Simulation summary

- gaseous BHCl, name: chlorohydridoboron: binary-encounter-Bethe (BEB) theory on Hartree-Fock orbitals with an ωB97M-V threshold (remark: not checked against measurements) total electron-impact ionization cross section at 10 eV 0.159 Å², total electron-impact ionization cross section at 12 eV 0.379 Å², total electron-impact ionization cross section at 15 eV 0.871 Å², total electron-impact ionization cross section at 20 eV 2.18 Å², total electron-impact ionization cross section at 30 eV 3.98 Å², total electron-impact ionization cross section at 50 eV 5.33 Å²
- gaseous WO2(OH), name: hydroxodioxotungsten: binary-encounter-Bethe (BEB) theory on Hartree-Fock orbitals with an ωB97M-V threshold (remark: not checked against measurements; Hartree-Fock's electronic state may differ from DFT's) total electron-impact ionization cross section at 10 eV 0.0125 Å², total electron-impact ionization cross section at 12 eV 0.138 Å², total electron-impact ionization cross section at 15 eV 0.537 Å², total electron-impact ionization cross section at 20 eV 2.07 Å², total electron-impact ionization cross section at 30 eV 4.63 Å², total electron-impact ionization cross section at 50 eV 7.03 Å²
- gaseous Mo(iPr)Cl5, name: pentachloro(isopropyl)molybdenum: binary-encounter-Bethe (BEB) theory on Hartree-Fock orbitals with an ωB97M-V threshold (remark: not checked against measurements; Hartree-Fock's electronic state may differ from DFT's) total electron-impact ionization cross section at 10 eV 0.0566 Å², total electron-impact ionization cross section at 12 eV 0.492 Å², total electron-impact ionization cross section at 15 eV 3.06 Å², total electron-impact ionization cross section at 20 eV 9.23 Å², total electron-impact ionization cross section at 30 eV 18.0 Å², total electron-impact ionization cross section at 50 eV 25.3 Å²
- gaseous GaClI, name: chloroiodogallium: binary-encounter-Bethe (BEB) theory on Hartree-Fock orbitals with an ωB97M-V threshold (remark: not checked against measurements) total electron-impact ionization cross section at 10 eV 0.153 Å², total electron-impact ionization cross section at 12 eV 0.878 Å², total electron-impact ionization cross section at 15 eV 2.77 Å², total electron-impact ionization cross section at 20 eV 5.67 Å², total electron-impact ionization cross section at 30 eV 8.91 Å², total electron-impact ionization cross section at 50 eV 11.0 Å²
- gaseous SbH2(tBu), name: (tert-butyl)dihydridoantimony: binary-encounter-Bethe (BEB) theory on Hartree-Fock orbitals with an ωB97M-V threshold (remark: not checked against measurements) total electron-impact ionization cross section at 10 eV 0.367 Å², total electron-impact ionization cross section at 12 eV 1.07 Å², total electron-impact ionization cross section at 15 eV 2.80 Å², total electron-impact ionization cross section at 20 eV 6.48 Å², total electron-impact ionization cross section at 30 eV 11.7 Å², total electron-impact ionization cross section at 50 eV 15.5 Å²
- gaseous Zr(GeH3)Cl3, name: trichloro(germyl)zirconium: binary-encounter-Bethe (BEB) theory on Hartree-Fock orbitals with an ωB97M-V threshold (remark: not checked against measurements; Hartree-Fock's electronic state may differ from DFT's) total electron-impact ionization cross section at 10 eV 0.0844 Å², total electron-impact ionization cross section at 12 eV 0.486 Å², total electron-impact ionization cross section at 15 eV 2.21 Å², total electron-impact ionization cross section at 20 eV 6.72 Å², total electron-impact ionization cross section at 30 eV 12.4 Å², total electron-impact ionization cross section at 50 eV 16.5 Å²
- gaseous MgCp2, name: bis(cyclopentadienyl)magnesium: binary-encounter-Bethe (BEB) theory on Hartree-Fock orbitals with an ωB97M-V threshold (remark: not checked against measurements) total electron-impact ionization cross section at 10 eV 1.11 Å², total electron-impact ionization cross section at 12 eV 2.73 Å², total electron-impact ionization cross section at 15 eV 5.00 Å², total electron-impact ionization cross section at 20 eV 9.93 Å², total electron-impact ionization cross section at 30 eV 17.2 Å², total electron-impact ionization cross section at 50 eV 23.1 Å²
- gaseous ZrF3, name: zirconium trifluoride: binary-encounter-Bethe (BEB) theory on Hartree-Fock orbitals with an ωB97M-V threshold (remark: not checked against measurements; Hartree-Fock's electronic state may differ from DFT's) total electron-impact ionization cross section at 10 eV 0.208 Å², total electron-impact ionization cross section at 12 eV 0.422 Å², total electron-impact ionization cross section at 15 eV 0.679 Å², total electron-impact ionization cross section at 20 eV 1.42 Å², total electron-impact ionization cross section at 30 eV 3.32 Å², total electron-impact ionization cross section at 50 eV 5.25 Å²
- gaseous Zr(CF3)(OMe)3, name: trimethoxo(trifluoromethyl)zirconium: binary-encounter-Bethe (BEB) theory on Hartree-Fock orbitals with an ωB97M-V threshold (remark: not checked against measurements; Hartree-Fock's electronic state may differ from DFT's) total electron-impact ionization cross section at 10 eV 0.00280 Å², total electron-impact ionization cross section at 12 eV 0.180 Å², total electron-impact ionization cross section at 15 eV 1.28 Å², total electron-impact ionization cross section at 20 eV 4.31 Å², total electron-impact ionization cross section at 30 eV 10.6 Å², total electron-impact ionization cross section at 50 eV 17.1 Å²
- gaseous Ge(SiH3)2, name: bis(silyl)germanium: binary-encounter-Bethe (BEB) theory on Hartree-Fock orbitals with an ωB97M-V threshold (remark: not checked against measurements) total electron-impact ionization cross section at 10 eV 0.561 Å², total electron-impact ionization cross section at 12 eV 1.63 Å², total electron-impact ionization cross section at 15 eV 3.64 Å², total electron-impact ionization cross section at 20 eV 6.99 Å², total electron-impact ionization cross section at 30 eV 11.1 Å², total electron-impact ionization cross section at 50 eV 13.2 Å²
- gaseous PHF, name: fluorohydridophosphorus: binary-encounter-Bethe (BEB) theory on Hartree-Fock orbitals with an ωB97M-V threshold (remark: not checked against measurements) total electron-impact ionization cross section at 10 eV 0.0599 Å², total electron-impact ionization cross section at 12 eV 0.275 Å², total electron-impact ionization cross section at 15 eV 0.825 Å², total electron-impact ionization cross section at 20 eV 1.65 Å², total electron-impact ionization cross section at 30 eV 3.05 Å², total electron-impact ionization cross section at 50 eV 4.22 Å²
- gaseous MeOCH2CH2OMe, name: 1,2-dimethoxyethane: binary-encounter-Bethe (BEB) theory on Hartree-Fock orbitals with an ωB97M-V threshold (remark: not checked against measurements) total electron-impact ionization cross section at 10 eV 0.0240 Å², total electron-impact ionization cross section at 12 eV 0.431 Å², total electron-impact ionization cross section at 15 eV 1.35 Å², total electron-impact ionization cross section at 20 eV 3.84 Å², total electron-impact ionization cross section at 30 eV 8.28 Å², total electron-impact ionization cross section at 50 eV 12.4 Å²
- gaseous Si(SiH3)F2, name: difluoro(silyl)silicon: binary-encounter-Bethe (BEB) theory on Hartree-Fock orbitals with an ωB97M-V threshold (remark: not checked against measurements) total electron-impact ionization cross section at 10 eV 0.211 Å², total electron-impact ionization cross section at 12 eV 0.456 Å², total electron-impact ionization cross section at 15 eV 1.12 Å², total electron-impact ionization cross section at 20 eV 2.73 Å², total electron-impact ionization cross section at 30 eV 5.58 Å², total electron-impact ionization cross section at 50 eV 7.87 Å²
- gaseous SbMe2(SMe), name: (methanethiolato)dimethylantimony: binary-encounter-Bethe (BEB) theory on Hartree-Fock orbitals with an ωB97M-V threshold (remark: not checked against measurements) total electron-impact ionization cross section at 10 eV 0.603 Å², total electron-impact ionization cross section at 12 eV 1.75 Å², total electron-impact ionization cross section at 15 eV 3.80 Å², total electron-impact ionization cross section at 20 eV 7.87 Å², total electron-impact ionization cross section at 30 eV 13.2 Å², total electron-impact ionization cross section at 50 eV 17.0 Å²
- gaseous MoH2Cl3, name: trichlorodihydridomolybdenum: binary-encounter-Bethe (BEB) theory on Hartree-Fock orbitals with an ωB97M-V threshold (remark: not checked against measurements; Hartree-Fock's electronic state may differ from DFT's) total electron-impact ionization cross section at 10 eV 0.0681 Å², total electron-impact ionization cross section at 12 eV 0.285 Å², total electron-impact ionization cross section at 15 eV 1.40 Å², total electron-impact ionization cross section at 20 eV 4.92 Å², total electron-impact ionization cross section at 30 eV 9.55 Å², total electron-impact ionization cross section at 50 eV 13.2 Å²
- gaseous PGMEA, name: 1-methoxy-2-propyl acetate: binary-encounter-Bethe (BEB) theory on Hartree-Fock orbitals with an ωB97M-V threshold (remark: not checked against measurements) total electron-impact ionization cross section at 10 eV 0.00796 Å², total electron-impact ionization cross section at 12 eV 0.207 Å², total electron-impact ionization cross section at 15 eV 1.11 Å², total electron-impact ionization cross section at 20 eV 4.39 Å², total electron-impact ionization cross section at 30 eV 10.4 Å², total electron-impact ionization cross section at 50 eV 16.1 Å²
- gaseous Ag(O2CH), name: (formato)silver: binary-encounter-Bethe (BEB) theory on Hartree-Fock orbitals with an ωB97M-V threshold (remark: not checked against measurements; Hartree-Fock's electronic state may differ from DFT's) total electron-impact ionization cross section at 10 eV 0.0428 Å², total electron-impact ionization cross section at 12 eV 0.427 Å², total electron-impact ionization cross section at 15 eV 1.18 Å², total electron-impact ionization cross section at 20 eV 3.06 Å², total electron-impact ionization cross section at 30 eV 6.06 Å², total electron-impact ionization cross section at 50 eV 8.86 Å²
- gaseous RuHCl, name: chlorohydridoruthenium: binary-encounter-Bethe (BEB) theory on Hartree-Fock orbitals with an ωB97M-V threshold (remark: not checked against measurements; Hartree-Fock's electronic state may differ from DFT's; a ground state's spin is unsure) total electron-impact ionization cross section at 10 eV 0.00254 Å², total electron-impact ionization cross section at 12 eV 0.219 Å², total electron-impact ionization cross section at 15 eV 1.42 Å², total electron-impact ionization cross section at 20 eV 3.45 Å², total electron-impact ionization cross section at 30 eV 6.02 Å², total electron-impact ionization cross section at 50 eV 7.95 Å²
- gaseous MoMeF3, name: trifluoro(methyl)molybdenum: binary-encounter-Bethe (BEB) theory on Hartree-Fock orbitals with an ωB97M-V threshold (remark: not checked against measurements; Hartree-Fock's electronic state may differ from DFT's) total electron-impact ionization cross section at 10 eV 0.0718 Å², total electron-impact ionization cross section at 12 eV 0.263 Å², total electron-impact ionization cross section at 15 eV 0.702 Å², total electron-impact ionization cross section at 20 eV 2.05 Å², total electron-impact ionization cross section at 30 eV 5.09 Å², total electron-impact ionization cross section at 50 eV 8.09 Å²
- gaseous RuCpMe(CO)2, name: dicarbonyl(cyclopentadienyl)(methyl)ruthenium: binary-encounter-Bethe (BEB) theory on Hartree-Fock orbitals with an ωB97M-V threshold (remark: not checked against measurements; Hartree-Fock's electronic state may differ from DFT's) total electron-impact ionization cross section at 10 eV 0.421 Å², total electron-impact ionization cross section at 12 eV 1.34 Å², total electron-impact ionization cross section at 15 eV 3.19 Å², total electron-impact ionization cross section at 20 eV 7.47 Å², total electron-impact ionization cross section at 30 eV 14.7 Å², total electron-impact ionization cross section at 50 eV 21.2 Å²
- gaseous Al(CF3), name: (trifluoromethyl)aluminium: binary-encounter-Bethe (BEB) theory on Hartree-Fock orbitals with an ωB97M-V threshold (remark: not checked against measurements) total electron-impact ionization cross section at 10 eV 0.231 Å², total electron-impact ionization cross section at 12 eV 0.691 Å², total electron-impact ionization cross section at 15 eV 1.31 Å², total electron-impact ionization cross section at 20 eV 2.36 Å², total electron-impact ionization cross section at 30 eV 4.45 Å², total electron-impact ionization cross section at 50 eV 6.44 Å²
- gaseous SH(NEtMe), name: (ethylmethylamido)hydridosulfur: binary-encounter-Bethe (BEB) theory on Hartree-Fock orbitals with an ωB97M-V threshold (remark: not checked against measurements) total electron-impact ionization cross section at 10 eV 0.213 Å², total electron-impact ionization cross section at 12 eV 0.823 Å², total electron-impact ionization cross section at 15 eV 2.08 Å², total electron-impact ionization cross section at 20 eV 5.08 Å², total electron-impact ionization cross section at 30 eV 9.59 Å², total electron-impact ionization cross section at 50 eV 13.3 Å²
- gaseous InCl(OMe), name: chloro(methoxo)indium: binary-encounter-Bethe (BEB) theory on Hartree-Fock orbitals with an ωB97M-V threshold (remark: not checked against measurements) total electron-impact ionization cross section at 10 eV 0.132 Å², total electron-impact ionization cross section at 12 eV 0.385 Å², total electron-impact ionization cross section at 15 eV 1.68 Å², total electron-impact ionization cross section at 20 eV 4.09 Å², total electron-impact ionization cross section at 30 eV 7.40 Å², total electron-impact ionization cross section at 50 eV 10.4 Å²
- gaseous Zr(CH2tBu)Cl3, name: trichloro(neopentyl)zirconium: binary-encounter-Bethe (BEB) theory on Hartree-Fock orbitals with an ωB97M-V threshold (remark: not checked against measurements; Hartree-Fock's electronic state may differ from DFT's) total electron-impact ionization cross section at 10 eV 0.0530 Å², total electron-impact ionization cross section at 12 eV 0.335 Å², total electron-impact ionization cross section at 15 eV 2.31 Å², total electron-impact ionization cross section at 20 eV 8.32 Å², total electron-impact ionization cross section at 30 eV 16.7 Å², total electron-impact ionization cross section at 50 eV 23.8 Å²